DFT results

HSE06 hybrid DFT predicts that tetragonal AgCuHgPbTe$_4$ (I$\bar{4}$, no. 82) has a volume per atom of 32.9 Å3/atom.
DFT (PBEsol) predicts that In3BN3P (P3m1) (-2% biaxial strain in the (11-20) plane) has a volume per atom of 14.3 Å3/atom.